First-principles data

Task: estimate the GFN1-xTB (tight binding) result for wurtzite SiGe (space group P63mc).
Answer: arithmetic mean of the Voigt and Reuss shear moduli 38.09 GPa, VRH-averaged elastic modulus E 97.86 GPa, single-crystal elastic constant C11 133.2 GPa, single-crystal elastic constant C12 52.28 GPa, single-crystal elastic constant C13 39.72 GPa and single-crystal elastic constant C33 151.8 GPa

Task: estimate the PET-OMat-S (machine-learned potential) result for Pd3Ca2Ba2HgO8 (space group P4/mmm, No. 123).
Answer: arithmetic mean of the Voigt and Reuss shear moduli 27.98 GPa, VRH-averaged elastic modulus E 75.68 GPa, single-crystal elastic constant C11 201.6 GPa, single-crystal elastic constant C12 71.75 GPa, single-crystal elastic constant C13 35.94 GPa and single-crystal elastic constant C33 117.2 GPa

Task: estimate the PET-MAD-S 1.6 (machine-learned potential) result for GeHf5N8 (space group R-3m, No. 166).
Answer: arithmetic mean of the Voigt and Reuss shear moduli 93.89 GPa, VRH-averaged elastic modulus E 246.7 GPa, single-crystal elastic constant C11 393.4 GPa, single-crystal elastic constant C12 152.3 GPa, single-crystal elastic constant C13 136.0 GPa and single-crystal elastic constant C33 357.3 GPa

Q: What does SevenNet-l3i5 (machine-learned potential) give for AlGa5N5P (space group Cm, No. 8)?
A: The arithmetic mean of the Voigt and Reuss shear moduli is 65.22 GPa, the VRH-averaged elastic modulus E is 168.5 GPa, the Poisson's ratio from the Hill-averaged bulk and shear moduli is 0.292, the empirically predicted hardness HV is 9.848 GPa, the longitudinal wave velocity of the polycrystalline aggregate is 6.556 km/s and the polycrystalline shear wave velocity is 3.554 km/s.

Task: estimate the SevenNet-0 (machine-learned potential) result for ordered Ga0.5Al0.5P (space group R3m, No. 160).
Answer: arithmetic mean of the Voigt and Reuss shear moduli 29.34 GPa, VRH-averaged elastic modulus E 78.17 GPa, single-crystal elastic constant C11 121.2 GPa, single-crystal elastic constant C12 58.54 GPa, single-crystal elastic constant C13 53.08 GPa and single-crystal elastic constant C33 126.4 GPa

Q: What does PBEsol give for MgBe4SSe4 (space group Imm2)?
A: The arithmetic mean of the Voigt and Reuss shear moduli is 39.85 GPa, the VRH-averaged elastic modulus E is 101.4 GPa, the Poisson's ratio from the Hill-averaged bulk and shear moduli is 0.273, the longitudinal wave velocity of the polycrystalline aggregate is 5.805 km/s and the polycrystalline shear wave velocity is 3.244 km/s.

Q: What does SevenNet-0 (machine-learned potential) give for cobalt palladium fluoride (CoPdF4) (space group Cmmm, No. 65)?
A: The arithmetic mean of the Voigt and Reuss shear moduli is 18.49 GPa and the VRH-averaged elastic modulus E is 52.18 GPa.

Q: What does PET-MAD-S 1.6 (machine-learned potential) give for tin silicide (SnSi5) (space group P3m1, No. 156)?
A: The arithmetic mean of the Voigt and Reuss shear moduli is 44.39 GPa, the VRH-averaged elastic modulus E is 111.4 GPa, the single-crystal elastic constant C11 is 138.5 GPa, the single-crystal elastic constant C12 is 46.07 GPa, the single-crystal elastic constant C13 is 38.24 GPa and the single-crystal elastic constant C33 is 160.4 GPa.

Task: estimate the MACE-MPA-0 (machine-learned potential) result for BiScO2Te (space group I4mm, No. 107).
Answer: arithmetic mean of the Voigt and Reuss shear moduli 26.67 GPa, VRH-averaged elastic modulus E 71.91 GPa, single-crystal elastic constant C11 132.4 GPa, single-crystal elastic constant C12 65.56 GPa, single-crystal elastic constant C13 47.33 GPa and single-crystal elastic constant C33 127.2 GPa

Task: estimate the PET-OMat-S (machine-learned potential) result for the Cr-Fe-Co-Cd compound CrFeCoCd (space group F-43m, No. 216).
Answer: arithmetic mean of the Voigt and Reuss shear moduli 9.64 GPa, VRH-averaged elastic modulus E 28.25 GPa, single-crystal elastic constant C11 139.9 GPa, single-crystal elastic constant C12 129.4 GPa, single-crystal elastic constant C44 14.53 GPa and Poisson's ratio from the Hill-averaged bulk and shear moduli 0.465

Task: estimate the PET-OMAD-S (machine-learned potential) result for VTaSi4 (space group Amm2).
Answer: arithmetic mean of the Voigt and Reuss shear moduli 69.95 GPa and VRH-averaged elastic modulus E 183.5 GPa

Q: What does MACE-MPA-0 (machine-learned potential) give for the Ru-Rh-Co compound Ru6Rh7Co (space group P3m1, No. 156)?
A: The arithmetic mean of the Voigt and Reuss shear moduli is 158.1 GPa, the VRH-averaged elastic modulus E is 404.4 GPa, the single-crystal elastic constant C11 is 568.7 GPa, the single-crystal elastic constant C12 is 206.3 GPa, the single-crystal elastic constant C13 is 174.9 GPa and the single-crystal elastic constant C33 is 498.2 GPa.

Task: estimate the MACE-MPA-0 (machine-learned potential) result for lithium manganese chloride (Li6MnCl8) (space group Fm-3m, No. 225).
Answer: arithmetic mean of the Voigt and Reuss shear moduli 19.13 GPa, VRH-averaged elastic modulus E 48.37 GPa, single-crystal elastic constant C11 53.76 GPa, single-crystal elastic constant C12 24.47 GPa, single-crystal elastic constant C44 22.87 GPa and Poisson's ratio from the Hill-averaged bulk and shear moduli 0.265

Q: What does PET-MAD-S 1.6 (machine-learned potential) give for Hf3TiAl2C2 (space group P3m1)?
A: The arithmetic mean of the Voigt and Reuss shear moduli is 113.3 GPa, the VRH-averaged elastic modulus E is 264.5 GPa, the single-crystal elastic constant C11 is 294.1 GPa, the single-crystal elastic constant C12 is 48.38 GPa, the single-crystal elastic constant C13 is 65.36 GPa and the single-crystal elastic constant C33 is 245.1 GPa.

Task: estimate the PBEsol result for indium gallium nitride (InGa2N3) (space group I-4m2, No. 119).
Answer: arithmetic mean of the Voigt and Reuss shear moduli 82.50 GPa, VRH-averaged elastic modulus E 212.5 GPa, single-crystal elastic constant C11 304.4 GPa, single-crystal elastic constant C12 59.09 GPa and single-crystal elastic constant C13 135.4 GPa

Q: What does GFN1-xTB (tight binding) give for zinc-blende Sn0.5Ge0.5?
A: The arithmetic mean of the Voigt and Reuss shear moduli is 22.94 GPa, the VRH-averaged elastic modulus E is 61.58 GPa, the energy difference ΔE with respect to the wurtzite phase is -19.75 meV atom⁻¹, the Poisson's ratio from the Hill-averaged bulk and shear moduli is 0.342, the empirically predicted hardness HV is 3.464 GPa and the longitudinal wave velocity of the polycrystalline aggregate is 4.126 km/s.